Simulation summary

We ran r2SCAN+rVV10 on Rh(Pb) in rocksalt PbS and found that its Bader charge of the Rh atom (defect charge +1) is 0.68 e, its Bader charge of the Rh atom (defect charge 0) is 0.58 e, its Bader charge of the Rh atom (defect charge -2) is 0.04 e and its Bader charge of the Rh atom (defect charge -3) is -0.14 e.

When Rh(In) in ordered In0.75Al0.25As (space group P-43m, No. 215) (an ordered alloy) is calculated with r2SCAN+rVV10 (remark: this charge state isn't settled), the Bader charge of the Rh atom (defect charge 0) is 0.01 e and the Bader charge of the Rh atom (defect charge -1) is 0.02 e.